Simulation summary

Ba2Y2AgAuSe2Te4 in No. 38
functional: DFT (PBEsol)
formation energy: -1.37 eV atom⁻¹

barium iridium oxide (BaIrO2) in No. 63
functional: r2SCAN meta-GGA
formation energy: -1.76 eV atom⁻¹